Computed values

RPBE ΔSCF on r2SCAN+rVV10 geometries run on bare RuAl (110) substrate, surface Ru atom (bonded to H, 6 Al and 4 Ru, and to C of the adsorbate; level with the adsorbate-free surface's top heavy atom) beside reacted SiMe3(NHSiMe3) (split into C5H16NSi2 (on Ru) and CH3 (on Ru)), 1.00 nm⁻² coverage (remark: its lab check passed, but had no case like this; other products may be lower) finished: binding energy offset of the ruthenium 3d5/2 photoemission peak from the substrate's own peak = 0.13 eV